Computed values

Task: estimate the DD-PBE0 on HSE06 geometries result for the complex formed by an Al-for-Hf substitution and H in an interstitial position in ordered Hf0.5Zr0.5O2 (space group Pc) (polar orthorhombic phase, Hf and Zr in alternate (001) planes, charge -1, spin 1/2, about C1 symmetry, nucleus: Zr with 7 O at 2.04 to 2.31 Å, 3.55 Å from the atom with the most spin) (remark: not checked against measurements; this charge is never the stable one).
Answer: quadrupole coupling eQVzz/h of ⁹¹Zr 21.6 MHz

Task: estimate the DD-r2SCAN result for the complex formed by S on a lattice site and the vacancy in Ge-I (in its lowest form at each charge) (remark: the spin is unsure).
Answer: relaxation volume (charge 0) -15.0 Å³, slope of the formation energy with tensile biaxial strain in the (001) plane (charge 0) 90 meV/%, slope of the formation energy with tensile strain under uniaxial stress along [110] (charge 0, minimum over orientations) 3 meV/% and slope of the formation energy with tensile strain under uniaxial stress along [110] (charge 0, maximum over orientations) 85 meV/%